DFT results

tetragonal rutile tin dioxide, Sn-site Ta, on 1 of 8 sublattice sites by r2SCAN+rVV10 → theoretical widest gap in the density of states around EF 1.972 eV, theoretical energy separation between the highest filled and lowest empty states 0.000 eV [experiment: undoped SnO2 (rutile, P42/mnm): band gap 3.7 eV]
strontium hexaboride (110) surface in Pm-3m, No. 221, 11.8 Å thick by r²SCAN → average nearest-neighbor distance ⟨dNN⟩ 1.876 angstrom, vertical distance between the film's topmost and bottommost nuclei 10.58 angstrom, minimum atomic pair distance r_min 1.610 angstrom
TiMo3S7Se in Pm, neutral S vacancy (site 3 of 7), 24-atom cell, from the pure elements by PET-OMat-S (machine-learned potential) (remark: doubtful: it includes the strain energy of another functional's geometry) → energy of formation 2.31 eV
zirconium nickel phosphide (ZrNi4P2) in P4_2/mnm, No. 136, Zr-site Hf, on 1 of 4 sublattice sites by r²SCAN → lattice parameter a 6.889 angstrom, lattice constant c 3.542 angstrom, average bond length at the dopant site (18 nearest neighbors) 2.918 angstrom, per-atom volume change ΔV/V0 -0.266 %
Mg2ZrO4 in I41/amd, Na substituting for Mg, 1 in 8 by HSE → theoretical widest gap in the density of states around EF 5.290 eV, theoretical energy separation between the highest filled and lowest empty states 0.000 eV, total magnetic moment per cell 1 Bohr magnetons, largest local magnetic moment (spin contribution) 0.189 Bohr magnetons
Hf2FeCu intermetallic in Fm-3m, No. 225, neutral Cu-on-Hf antisite, supercell size: 32 atoms, reference: pure elements by r²SCAN → energy of formation 1.36 eV
Ta5Pt intermetallic in C2/m, No. 12, (100) surface plane, 9.6 Å thick by HISS (remark: doubtful: the cells may differ in a second way, such as a distortion that only some of them made, so their differences needn't come from the stated change) → work function φ 4.01 eV
MgPb3S2Se2 in R3m, No. 160, Pb-site Bi (next to 6 S), on 1 of 12 sublattice sites by PET-MAD-S 1.6 (machine-learned potential) → substitution energy 1.15 eV
tungsten molybdenum vanadium telluride (W2MoVTe8) in Imm2, No. 44, neutral Te interstitial, 24-atom simulation cell by PBEsol+DMFT → largest local d moment surviving at long times in the paramagnet 0.607 Bohr magnetons, largest instantaneous d-electron local moment 2.037 Bohr magnetons
PdNi2 intermetallic in P-3m1, No. 164, (10-10) surface plane, 9.0 Å thick by HSE → net magnetic moment μ 0.76 Bohr magnetons per atom
CaLaZnIn intermetallic in F-43m, No. 216, (110) surface plane, 5.3 Å thick by HISS (remark: doubtful: it includes the strain energy of another functional's geometry) → surface energy 0.75 J/m^2
palladium(II) selenide in P4_2/m, No. 84, Pd-site Hf (site 1 of 3), on 1 of 16 sublattice sites by GAM → substitution energy -1.51 eV
2H-VSe2 in P63/mmc, sheet, 1 layer by HSE03 (remark: doubtful: this k-mesh is coarse for a metal) → ionization potential (IP) 6.17 eV
MgPtCuIn intermetallic in F-43m, No. 216, (110) surface plane, 4.5 Å thick by r²SCAN → average nearest-neighbor distance ⟨dNN⟩ 2.632 angstrom, vertical distance between the film's topmost and bottommost nuclei 2.774 angstrom, minimum atomic pair distance r_min 2.588 angstrom
L12 CrPt3 in Pm-3m, Au substituting for Cr, 12.5% Au by GGA-PBEsol → mean density of states in a window of roughly ±0.4 eV centred on EF 1.093 states/eV per atom, spin polarization near the Fermi level 53.27 %, total magnetic moment per cell 17.21 Bohr magnetons, largest local magnetic moment (spin contribution) 2.748 Bohr magnetons
IrAlF6 in R-3 by GGA-PBEsol → theoretical widest gap in the density of states around EF 2.170 eV, theoretical energy separation between the highest filled and lowest empty states 2.170 eV